## WS2, 2D slab
WC results
ionization potential: 5.7 eV

## PtS2 (P-3m1), sheet, 2 layers
HSE06 results
ionization potential: 6.1 eV

## In4As3Sb (P3m1), (11-20) surface, 8.9 Å film
PBE results
ionization potential: 5.0 eV

## rhombohedral MgZnO2 (R3m), (11-20) facet, d_slab = 6.5 Å
PBEsol results
ionization potential: 5.6 eV

## chalcopyrite CuGaSe2, (110) facet, d_slab = 8.0 Å
PBE+D3 results
ionization potential: 5.1 eV

## rhombohedral GaBSb2 (R3m), (11-20) facet, d_slab = 6.1 Å
PBE results
ionization potential: 4.0 eV

## Si-III, (001) facet, 10.0 Å thick hydrogen-passivated film
HSE03 results
ionization potential: 4.5 eV

## monoclinic NaOH (P21/m), (010) surface, 6.7 Å film
r2SCAN results
ionization potential: 4.4 eV

## zinc-blende InSb (F-43m), (110) surface, 9.2 Å film
r²SCAN+rVV10 results
ionization potential: 4.8 eV
measured: ionisation energy = 4.77 eV (single crystal, (110) face, photoelectric threshold)

## Sn2SSe, sheet
LDA results
remark: doubtful
ionization potential: 4.6 eV

## trigonal CdZn2SeTe2 (P3m1), (11-20) facet, d_slab = 8.5 Å
PBEsol results
ionization potential: 5.4 eV

## CdHgSe2 (P3m1), (11-20) surface, 8.7 Å film
PBE results
ionization potential: 5.6 eV

## orthorhombic CsCNS (Pnma), (100) facet, d_slab = 4.1 Å
HSE06@PBE results
ionization potential: 6.6 eV

## orthorhombic TiSiO4 (Cmmm), (010) facet, d_slab = 6.3 Å
PBEsol results
ionization potential: 7.8 eV

## tetragonal In3GaTe4 (I-42m), (100) facet, d_slab = 12.4 Å
PBEsol results
ionization potential: 4.7 eV

## CuAlNCl (P3m1), (11-20) surface, 8.1 Å film
PBE+D3 results
ionization potential: 5.1 eV

## In2Sb6Se6TeS5, sheet
rev-vdW-DF2 results
remark: doubtful
ionization potential: 5.4 eV

## r-BN (R3m), sheet, 3 layers
PBE0@PBE results
remark: doubtful
ionization potential: 6.8 eV

## cubic NaAgO (F-43m), (110) facet, d_slab = 8.1 Å
PBE results
ionization potential: 3.5 eV

## B2NP, slab model of the (11-20) surface, with a thickness of about 7 Å, orientation given in the ordered crystal's own axes
PBEsol+D3 results
ionization potential: 4.9 eV

## Si3Ge2Sn (P3m1), (11-20) surface, 8.1 Å film, hydrogen-capped
HSE06 results
ionization potential: 5.0 eV

## orthorhombic Sn3MgO4 (Amm2), 2D slab, layer number N = 1
PBE+D3(BJ) results
remark: doubtful
ionization potential: 4.7 eV

## trigonal GaAlInP3 (P3m1), (11-20) facet, d_slab = 9.9 Å
HSE06 results
ionization potential: 5.8 eV

## β-Ga2O3 (C2/m), (100) facet, d_slab = 11.9 Å
LDA results
ionization potential: 7.4 eV